{"formula": "PtPd₃Mo₂", "sg": "Pmm2, No. 25", "xc": "r2SCAN", "cell volume per atom [Å³ per atom]": 14.9}